β-silicon nitride, Zr_{Si}; DD-RSH-CAM (remark: this charge state isn't settled); Zr–N nearest-neighbour bond length for charge +1 1.97 Å; off-center distance of the Zr dopant, charge state +1 0.15 Å; Zr–N nearest-neighbour bond length for charge 0 1.99 Å; off-center distance of the Zr dopant, charge state 0 0.15 Å; Zr–N nearest-neighbour bond length for charge -1 2.01 Å; off-center distance of the Zr dopant, charge state -1 0.30 Å
Al₇BN₈ (Cm), Zr_{Al}, ordered alloy, Wyckoff position 4b, coordinated by 4 N at an average distance of 1.90 Å; DFT-HSE06; Zr–N nearest-neighbour bond length for charge -3 2.07 Å; off-center distance of the Zr dopant, charge state -3 0.17 Å